Simulation summary

PBE gives the (010) facet of Ni$_{2}$GeSi (P2$_{1}$/m, no. 11) (d$_{slab}$ = 6.7 Å) (remark: doubtful: it includes the strain energy of another functional's geometry) a specific surface energy of 1.63 J/m^2.

PBE gives a sheet of CoNiBr4 (C2/m) (1 layer) a WF of 5.58 eV.